PBEsol run on Ba2SrGa (P4/mmm, No. 123), (1 1 0)-oriented surface, 5.8 Å film finished: E_surf = 0.4 J m-2
r2SCAN+D3(BJ)-ATM run on Ca2ScCu9 (C2/m, No. 12), (1 0 0)-oriented surface, 12.2 Å film finished: E_surf = 1.3 J m-2
MEAM (force field) run on Pt3Cu (P4/mmm), (110) surface, 5.8 Å film finished: E_surf = 2.1 J m-2
PBEsol run on TiAl2 (Pmmn, No. 59), (0 1 0)-oriented surface, 7.5 Å film finished: E_surf = 1.7 J m-2
r2SCAN run on AgCu5 (Amm2, No. 38), (0 1 0)-oriented surface, 7.9 Å film finished: E_surf = 1.5 J m-2
PET-OMat-S (machine-learned potential) run on Y2NiGe (P2_1/m, No. 11), (0 1 0)-oriented surface, 6.1 Å film finished: E_surf = 1.2 J m-2
PBEsol run on RuPtNi2Al4 (P4mm, No. 99), (1 1 0)-oriented surface, 4.2 Å film finished: E_surf = 1.9 J m-2
PET-OMat-S (machine-learned potential) run on Y2InN (Cmcm, No. 63), (0 0 1)-oriented surface, 4.8 Å film finished: E_surf = 0.8 J m-2
MS-PBEl run on LiSnBr3 (P2_1/m, No. 11), (0 1 0)-oriented surface, 4.3 Å film (remark: doubtful: it includes the strain energy of another functional's geometry) finished: E_surf = 0.0 J m-2
r2SCAN+SOC run on Ag3Cu7 (P4mm), (110) surface, 3.9 Å film (remark: doubtful: it includes the strain energy of another functional's geometry) finished: E_surf = 1.4 J m-2
r2SCAN+D3(BJ)-ATM run on ZnSiO3 (Pnc2), (010) surface, 3.6 Å film finished: E_surf = 1.3 J m-2
HSE06 run on Ru3Ir (P63/mmc), (10-10) surface, 9.3 Å film (remark: doubtful: it includes the strain energy of another functional's geometry) finished: E_surf = 3.4 J m-2
AM05 run on Ti2WCu4Al (P21/m), (010) surface, 5.0 Å film (remark: doubtful: it includes the strain energy of another functional's geometry) finished: E_surf = 2.3 J m-2
HSE12s run on Hf2TaC2N (P3m1), (11-20) surface, 4.8 Å film (remark: doubtful: it includes the strain energy of another functional's geometry) finished: E_surf = 3.7 J m-2
LDA run on lead dioxide (Pnnm, No. 58), (1 0 0)-oriented surface, 12.5 Å film finished: E_surf = 1.1 J m-2
PBEsol run on Ca2RuRhO6 (C2/m), (110) surface, 5.9 Å film finished: E_surf = 1.5 J m-2
HSE06 run on Ba2PbF6 (Immm, No. 71), (1 0 0)-oriented surface, 4.3 Å film finished: E_surf = 0.3 J m-2
r2SCAN run on HfPd5Cu2 (I4/mmm, No. 139), (1 0 0)-oriented surface, 10.0 Å film finished: E_surf = 1.9 J m-2
PET-MAD-S 1.6 (machine-learned potential) run on Ge3SeTe2 (P3m1, No. 156), (11-20)-oriented surface, 8.2 Å film finished: E_surf = 0.3 J m-2
PET-OMat-S (machine-learned potential) run on VMo2 (I4/mmm, No. 139), (0 0 1)-oriented surface, 13.8 Å film finished: E_surf = 3.4 J m-2
HISS run on In2Al (Fddd, No. 70), (0 1 0)-oriented surface, 9.7 Å film (remark: doubtful: it includes the strain energy of another functional's geometry) finished: E_surf = 0.5 J m-2
HSE06 run on MgLaPd4In2 (R-3m, No. 166), (11-20)-oriented surface, 9.1 Å film (remark: doubtful: it includes the strain energy of another functional's geometry) finished: E_surf = 1.1 J m-2
PBEsol run on Sr3Cu2Sn4 (C2/m), (110) surface, 8.5 Å film finished: E_surf = 0.8 J m-2
N12 run on Co3PtNi2 (C2/m), (100) surface, 11.4 Å film (remark: doubtful: it includes the strain energy of another functional's geometry) finished: E_surf = 2.2 J m-2
PBEsol run on stannite Cu2HgGeS4 (I-42m), (100) surface, 13.6 Å film finished: E_surf = 0.7 J m-2
PBEsol run on K2NiF4-type K2CoF4 (I4/mmm), (001) surface, 19.6 Å film finished: E_surf = 0.2 J m-2
TM run on TaRuRhGa (I-4m2), (100) surface, 6.2 Å film (remark: doubtful: it includes the strain energy of another functional's geometry) finished: E_surf = 2.9 J m-2
r2SCAN run on cubic samarium dihydride, (1 1 0)-oriented surface, 9.6 Å film finished: E_surf = 0.8 J m-2
HSE06 run on Cs5HBr4 (I4/mmm), (100) surface, 10.1 Å film finished: E_surf = 0.2 J m-2
r2SCAN+SOC run on BaIr2BAs (I4mm, No. 107), (1 0 0)-oriented surface, 6.0 Å film (remark: doubtful: it includes the strain energy of another functional's geometry) finished: E_surf = 1.3 J m-2
r2SCAN run on La6GeSe5 (C2/m, No. 12), (0 1 0)-oriented surface, 12.8 Å film finished: E_surf = 0.9 J m-2
r2SCAN run on Cd2STe (Pmn2_1, No. 31), (1 0 0)-oriented surface, 8.7 Å film finished: E_surf = 0.3 J m-2